Calculated properties

crystal, system, functional, remark, bond length O-S [Å], height above the adsorbate-free surface's top heavy atom [Å]
(101)-oriented α-cristobalite SiO2 with surface concentrations of 2.4 × 10¹⁴ OSi(CH3)3/cm² and 2.4 × 10¹⁴ OH/cm², "O atom (in O2S; bonded to S) of reacted SO2 (turned into CH3O2S (with CH3 from the slab, on Si)), at a coverage of 0.61/nm²", r2SCAN+rVV10, one of several forms of this termination; other products may be lower, 1.47, 1.0